{"formula": "rhombohedral SiCl3", "sg": "R-3", "xc": "vdW-DF2", "bulk modulus [GPa]": 13}
{"formula": "orthorhombic Ru5Ir", "sg": "Amm2", "xc": "PET-OMat-S (machine-learned potential)", "bulk modulus [GPa]": 308}
{"formula": "tetragonal AgCu2PS4", "sg": "I-42m", "xc": "WC", "bulk modulus [GPa]": 84}
{"formula": "monoclinic Pt2Cu3Au3", "sg": "Pm", "case": "Pm order with 43% unlike pairs", "xc": "EAM (force field)", "bulk modulus [GPa]": 167}
{"formula": "Ir2PtAl3", "sg": "P4/mmm", "xc": "DFT-r2SCAN", "bulk modulus [GPa]": 233}
{"formula": "tetragonal MnFe5Al4", "sg": "P4/mmm", "xc": "DFT-PBEsol", "remark": "doubtful", "bulk modulus [GPa]": 200}
{"formula": "tetragonal Ni2Ir4GaAl", "sg": "P4/mmm", "xc": "MACE-MPA-0 (machine-learned potential)", "bulk modulus [GPa]": 261}
{"formula": "La2TaN3O", "sg": "Immm", "xc": "DFT-PBEsol", "bulk modulus [GPa]": 191}
{"formula": "tetragonal Sc3HfCd4", "sg": "P4/mmm", "case": "on the lattice of Sc3HfZn4", "xc": "DFT-r2SCAN", "bulk modulus [GPa]": 159}
{"formula": "trigonal Al3Se2S", "sg": "P3m1", "case": "on the lattice of Ga3Se2S", "xc": "PET-OMat-S+D3(BJ) (machine-learned potential)", "bulk modulus [GPa]": 34}
{"formula": "CaSbO3", "sg": "C2/m", "case": "on the lattice of SrSbO3", "xc": "DFT-HSE06", "bulk modulus [GPa]": 112}
{"formula": "orthorhombic AlGa2N2P", "sg": "Imm2", "xc": "SevenNet-l3i5 (machine-learned potential)", "bulk modulus [GPa]": 91}
{"formula": "orthorhombic Sr2Pd2Ag", "sg": "Immm", "xc": "DFT-PBEsol", "bulk modulus [GPa]": 63}
{"formula": "monoclinic Pt2Ni2Ge3Si", "sg": "Pm", "xc": "PET-OMat-S (machine-learned potential)", "bulk modulus [GPa]": 138}
{"formula": "monoclinic Ga2Al4N3P3", "sg": "Cm", "xc": "PET-OMAD-S (machine-learned potential)", "bulk modulus [GPa]": 118}
{"formula": "tetragonal K5CuO2Te", "sg": "P4/mmm", "xc": "SevenNet-0 (machine-learned potential)", "bulk modulus [GPa]": 20}